Simulation summary

With HSE, we obtain for LiAlSnSe4 (space group I-4) an energy at which optical absorption first reaches 10 per micrometre of 3.213 eV, a R(589 nm) of 18.39 %, an index of refraction at 589 nm of 2.501, an optical constant k at λ = 589 nm of 0.000, an index of refraction at 193 nm of 2.456 and an optical constant k at λ = 193 nm of 1.844.
Calculations on Zr2K2O5 (space group C2/m, #12) (same cell size and shape as K2Ti2O5) with r²SCAN yield an energy at which optical absorption first reaches 10 per micrometre of 5.432 eV, a R(589 nm) of 9.611 %, an index of refraction at 589 nm of 1.899, an optical constant k at λ = 589 nm of 0.000, an index of refraction at 193 nm of 2.465 and an optical constant k at λ = 193 nm of 0.435.
With r²SCAN, we obtain for HgMgGe2P4 (space group I-4, #82) (+2.4% uniaxial deformation along [001], cell otherwise fixed) an energy at which optical absorption first reaches 10 per micrometre of 2.022 eV, a R(589 nm) of 42.25 %, an index of refraction at 589 nm of 4.591, an optical constant k at λ = 589 nm of 0.734, an index of refraction at 193 nm of 1.573 and an optical constant k at λ = 193 nm of 2.309.
Calculations on NaP3O8 (space group C2/m, #12) with SCAN+rVV10 yield an energy at which optical absorption first reaches 10 per micrometre of 7.215 eV, a R(589 nm) of 6.197 %, an index of refraction at 589 nm of 1.663, an optical constant k at λ = 589 nm of 0.000, an index of refraction at 193 nm of 1.880 and an optical constant k at λ = 193 nm of 0.049.
With HSE, we obtain for AlGaIn2N4 (space group Amm2, #38) (+1% uniaxial deformation along [100]) an energy at which optical absorption first reaches 10 per micrometre of 3.567 eV, a R(589 nm) of 18.66 %, an index of refraction at 589 nm of 2.514, an optical constant k at λ = 589 nm of 0.120, an index of refraction at 193 nm of 2.654 and an optical constant k at λ = 193 nm of 0.833.
Calculations on Ag2CaS2 (space group P-3m1, #164) (P = 5 GPa) with r²SCAN yield an energy at which optical absorption first reaches 10 per micrometre of 3.356 eV, a R(589 nm) of 22.19 %, an index of refraction at 589 nm of 2.762, an optical constant k at λ = 589 nm of 0.214, an index of refraction at 193 nm of 2.126 and an optical constant k at λ = 193 nm of 1.619.
Calculations on SnHfPb2O6 (space group P4/mmm, #123) with GGA-PBEsol yield an energy at which optical absorption first reaches 10 per micrometre of 3.415 eV, a R(589 nm) of 21.89 %, an index of refraction at 589 nm of 2.758, an optical constant k at λ = 589 nm of 0.000, an index of refraction at 193 nm of 2.112 and an optical constant k at λ = 193 nm of 2.125.
Calculations on TiCoCl6 (space group R-3, #148) with HSE yield an energy at which optical absorption first reaches 10 per micrometre of 3.181 eV, a R(589 nm) of 15.35 %, an index of refraction at 589 nm of 2.288, an index of refraction at 193 nm of 1.541 and an optical constant k at λ = 193 nm of 0.651.